Calculated properties

Formula, Space group, Method, Result
CaNa2Sb2, P4_2/mnm, r²SCAN+rVV10, density 3.72 g/cm³; energy above competing phases 70 meV/atom; cohesive energy 2.70 eV/atom
CdCu2Se6, P2_1/c, r2SCAN, density 6.24 g/cm³; energy above competing phases 32 meV/atom; cohesive energy 2.90 eV/atom; states at Fermi level 0.42 per eV per atom